| crystal | symmetry | system | theory | E_vac − EF [eV] |
|---|---|---|---|---|
| (100)-oriented tetragonal Y4SiAs2Se surface | #119 | 14.3 Å film | SOGGA | 3.9 |